Task: estimate the DFT-PBEsol result for Zr2Ti2Fe2As3 in Amm2 (remark: doubtful: the cell and its end members may not have kept one structure).
Answer: Ti4Fe2As3–Zr4Fe2As3 mixing energy (Amm2 endmembers as reference) -34.65 meV/atom

Task: estimate the DFT-HSE06 result for ZrTi3Fe2As3 in Amm2 (remark: doubtful).
Answer: Ti4Fe2As3–Zr4Fe2As3 mixing energy (Amm2 endmembers as reference) -18.25 meV/atom